Compound  Case  Method  Remark  Mean energy of the lowest minority-spin Ta d level in the conduction band (above the valence band edge) [eV]  Bottom of the lowest minority-spin Ta d level in the conduction band (above the valence band edge) [eV]  Top of the lowest minority-spin Ta d level in the conduction band (above the valence band edge) [eV]  Filling of the lowest minority-spin Ta d level in the conduction band [%]  Share on Ta of the lowest minority-spin Ta d level in the conduction band [%]
tantalum-doped R3m InGaZnO4 with a dopant concentration of 3.1×10²¹ cm⁻³ (25% of the indium sites)  ordered uncharged dopants in a crystal with separate gallium and zinc layers, r2SCAN-optimized lattice of the undoped material, spin-orbit effects ignored  HSE06 on r2SCAN geometries  not checked against measurements  5.41  5.27  5.62  0.0  51